DFT results

| compound | system | theory | on-site force constant of Re along the softest direction [eV/Å²] | intermediate principal on-site spring constant k_mid of rhenium [eV/Å²] | Re self-force constant along the stiffest principal axis [eV/Å²] |
|---|---|---|---|---|---|
| wurtzite AlN | Re at the Al position (Re_Al), charge state +2, 2 unpaired electrons | DFT (PBEsol) | 20.9 | 37.2 | 37.2 |